{"compound": "bare monoclinic ZrO2(-111)", "system": "surface O atom (bonded to 2 Zr, and to Si of the adsorbate; 0.1 Å above the adsorbate-free surface's top heavy atom) beside reacted Si2H6 (split into SiH3 (on O) and SiH3 (on Zr)), coverage 0.75 per nm²", "method": "r2SCAN+rVV10", "remark": "other products may be lower", "shortest O–Zr bond length [Å]": 2.19, "max. O-Zr bond distance [Å]": 2.24, "oxygen–silicon bond distance to the adsorbate [Å]": 1.64}